{"formula": "bare TiN(111), ending in Ti", "case": "etch step ClF3(g) → Cl (on 3 Ti) + 3 F (each on 3 Ti) (ClF3 breaking its Cl-F bond), 0.93 nm² cell", "xc": "r2SCAN+rVV10", "remark": "not checked against measurements; no saddle was found; r2SCAN+rVV10's magnetism here may be an artefact", "activation barrier from the start of the path [eV]": 0.00}
{"formula": "h-BN", "sg": "#194", "case": "magnesium substitutional on boron, total magnetic moment 2 μB for q = +1 and 1 μB for q = 0", "xc": "DD-r2SCAN", "remark": "it has rearranged away from the named sites; such values missed their lab check", "emission linewidth at 0 K for electron capture by the +1 charge state [eV]": 0.55, "full width at half maximum of the emission band at 0 K for hole capture at charge 0 [eV]": 0.50}
{"formula": "Mo2C", "sg": "#60", "case": "rhenium substitutional on molybdenum", "xc": "r2SCAN", "remark": "not checked against measurements", "dissolution energy of Re with elemental bulk Re and Mo as reference states [eV]": 0.54}
{"formula": "monoclinic HfO2", "case": "silicon–tungsten complex (Si_Hf–W_Hf), total spin moment of 2 μB in the 0 charge state and 1 μB in the -1 charge state, with a metastable structure in the 0 charge state", "xc": "HISS", "remark": "may be a broken-symmetry spin state", "generalized coordinate change ΔQ, charge states 0/-1 [amu^½ Å]": 1.45, "maximum atomic displacement between charge states 0 and -1 [angstrom]": 0.12}
{"formula": "Al2O3 (amorphous, 7.2 surface OH per nm²)", "case": "C atom (bonded to N and 3 C; C-N 1.44 Å, C-C 1.53 to 1.54 Å) of intact adsorbed Mo(NtBu)2(NMe2)2, surface concentration Γ = 0.45 nm⁻²", "xc": "r2SCAN on r2SCAN+rVV10 geometries", "remark": "one small patch, and a learned potential made the glass; the surface is metastable, as it has a lower form; at best metastable, as a reacted form is lower; a bond of the surface opens", "ground-state Bader charge of C [e]": 0.46, "atoms-in-molecules (AIM) charge on C with the core vacancy present and its charge counted [e]": -0.66, "ΔN_Bader of the adsorbate (core-hole state minus ground state, overestimates charge transfer)": 0.08}
{"formula": "In-Ga-Zn oxide (amorphous, 2:3:1 metal atomic ratio)", "case": "O atom (bonded to 1 In, 1 Ga and 1 Zn; 3.64 Å from the defect) at an O vacancy (charge 0; the missing O was bonded to 2 In, 1 Ga and 1 Zn; nearest metals In at 1.9 Å, Ga at 2.2 Å, Zn at 2.4 Å, In at 2.8 Å and Ga at 3.5 Å)", "xc": "r2SCAN", "remark": "not checked against measurements; a learned potential made the glass; with the core hole its sign may differ", "O 1s binding energy shift without final-state effects, relative to the O average in the defect-free film [eV]": -0.40, "initial-state chemical shift of the O 1s XPS binding energy from the same atom's defect-free value [eV]": 0.02}
{"formula": "IrSi", "sg": "#62", "case": "calcium substitutional on iridium", "xc": "optB86b-vdW on r2SCAN geometries", "remark": "not checked against measurements", "dissolution energy of Ca with elemental bulk Ca and Ir as reference states [eV]": 1.48}
{"formula": "Ti_Si substitutional defect at the (114) symmetric [1-10]-tilt grain boundary in C11b MoSi2", "case": "areal solute density 1/0.81 nm⁻²", "xc": "r2SCAN", "remark": "not checked against measurements; the host has moments that may be an artifact; the fracture surfaces are metastable", "Rice-Wang ΔW_sep per solute, most favorable free-surface site on either side of the fracture (< 0 embrittling) [eV]": 0.39, "ΔW_sep (solute at its lowest-energy fracture-surface site) [J/m^2]": 0.08, "segregation energy at the free surface for the solute in its preferred site on either fracture surface, zero at a substitutional site in bulk MoSi2 (negative = segregates) [eV]": -1.10}